Simulation summary

[GGA-PBEsol] Pb3CdS4 (R-3m), on the lattice of Pb3CdSe4: computed energy gap = 0.68 eV
[GGA-PBEsol] Ca2LaNbO6 (P21/c), -1% uniaxial strain along [001]: computed energy gap = 3.33 eV